formula; space group; system; method; intrinsic resistivity at 300 K [μΩ-cm]
Pt2 Sr1 Y1; Amm2; on the lattice of CaYPt2; GGA-PBEsol; 15.2